According to PBEsol, the band of the Si-O stretch of OH bonded to Si (mixed with the bend of OH bonded to Si; motion of the slab's own bonds; the higher in wavenumber of 2 such; one mode per cell) at the reacting site after the step O-H* + SiCl4 → O-SiCl3* + HCl on amorphous SiO2 with 4.1 OH per nm² (1.5 nm² cell) (remark: such values missed their lab check in r2SCAN+rVV10; one small patch, and a learned potential made the glass; another conformer than in r2SCAN+rVV10; the product may have lower forms; less sure, as it couples to atoms that were held) has a harmonic vibrational frequency of 934 1/cm.